Formula; Symmetry; System; Method; E_form at the VBM (q = +1) [eV]; E_form at the VBM (q = 0) [eV]
HgCdO2; R-3m, rhombohedral; hydrogen interstitial, in equilibrium with the host's decomposition products; r2SCAN with HSE06 band edges; -0.53; 1.32